formula & system & method & remark & activation energy E$_{a}$ with respect to the adsorbed reactant state [eV] & E(TS) − E(separated reactants) [eV] & energy barrier for the back reaction from the adsorbed product complex [eV] & overall activation energy (maximum energy rise from any state to any later state, desorption included) [eV] \\
\hline
α-quartz SiO$_{2}$(0001) with a geminal silanol density of 9.7 nm⁻² & etch step (*O)2SiF(OH) + HCl(g) → (*O)2SiClF + H2O(g) (HCl replacing OH), 1.44 nm² cell & RPBE//r2SCAN+rVV10 & r2SCAN+rVV10 missed its lab check on barriers & 1.48 & 1.47 & 0.95 & 1.51 \\
Br/Si(100)-(2×1) with Br-Si-Si-Br dimers & etch step (*Si)2(*SiBr)SiBr + HF(g) → (*Si)2(*SiBr)SiF + HBr(g) (HF replacing Br), 1.18 nm² cell & rev-vdW-DF2//r2SCAN+rVV10 & r2SCAN+rVV10 missed its lab check on barriers & 1.01 & 0.83 & 1.13 & 1.01 \\